First-principles data

Calculations on a neutral vanadium vacancy defect (Va_V) (site 3 of 3) in HfV3Al2C2 in No. 156 (32-atom cell, from the pure elements) with SCAN+rVV10 (remark: doubtful: it includes the strain energy of another functional's geometry) yield a defect formation energy of 3.89 eV.
Calculations on ordered ZnS0.25Se0.25Te0.5 in No. 121 with r²SCAN yield a computed band gap of 1.48 eV.
With HSE, we obtain for Te incorporated on the Se sublattice (Te_Se) (site 2 of 2) in ordered Ba2SeI0.5Br0.5 in No. 10 (1 in 8) a substitution energy of 0.64 eV.
Calculations on wurtzite ZnS in P63mc with r2SCAN+D3(BJ)-ATM yield a computed widest gap near the Fermi level of 2.830 eV and a computed gap between filled and empty levels of 2.830 eV. Experimentally, it has a band gap of 3.91 eV (2H, 2 K, gap at Gamma).